Q: What does HSE06 hybrid DFT give for Ge3Sc5 (P6_3/mcm) (-1.5% biaxial strain parallel to (0001)) (remark: doubtful: the average over energy may be far from the value at the Fermi level itself, and can even change the other way)?
A: The density of states within about 0.4 eV of the Fermi level is 0.410 states/eV per atom.

Q: What does GFN1-xTB (tight binding) give for NbS4Se4W3 (Imm2) (+2% strain applied along the [001] axis)?
A: The density of states within about 0.4 eV of the Fermi level is 0.381 states/eV per atom, the energy relative to the unstrained cell is 3.427 meV/atom and the uniaxial stress, positive in tension is 2.998 GPa.

Q: What does WC give for Fe6Ge4Zr (R-3m) (120° magnetically ordered state)?
A: The density of states within about 0.4 eV of the Fermi level is 1.238 states/eV per atom, the largest spin moment on one atom is 1.527 μB and the energy relative to the parallel start is 159.3 meV per Fe atom.

Task: estimate the DFT-LDA result for AlCu3Ga2Te6 (P31m).
Answer: density of states within about 0.4 eV of the Fermi level 0.271 states/eV per atom

Q: What does mBEEF give for S3SeSn4Te4 (Cm) (+3.6% shear, axes [010] and [100])?
A: The density of states within about 0.4 eV of the Fermi level is 0.167 states/eV per atom.

Q: What does MS-B86bl give for HfCuGa (Pnma)?
A: The density of states within about 0.4 eV of the Fermi level is 0.599 states/eV per atom.

Q: What does rev-vdW-DF2 give for TaW3Se8 (Pmm2) (-1.6% biaxial strain in the (010) plane) (remark: doubtful: the average over energy may be far from the value at the Fermi level itself, and can even change the other way)?
A: The density of states within about 0.4 eV of the Fermi level is 0.329 states/eV per atom.

Q: What does DFT-LDA give for NpSi2 (C2/c)?
A: The density of states within about 0.4 eV of the Fermi level is 1.922 states/eV per atom and the largest spin moment on one atom is 3.247 μB.

Q: What does OFR2 give for C6Mo2Si3Ti (P3m1)?
A: The density of states within about 0.4 eV of the Fermi level is 0.323 states/eV per atom.

Q: What does WC give for RhIn2 (Fm-3m)?
A: The density of states within about 0.4 eV of the Fermi level is 0.504 states/eV per atom.

Q: What does DFT-LDA give for NbS5Te3W3 (P3m1)?
A: The density of states within about 0.4 eV of the Fermi level is 0.285 states/eV per atom.

Task: estimate the r2SCAN meta-GGA result for S2Se8Sn3Ta2 (P3m1).
Answer: density of states within about 0.4 eV of the Fermi level 0.280 states/eV per atom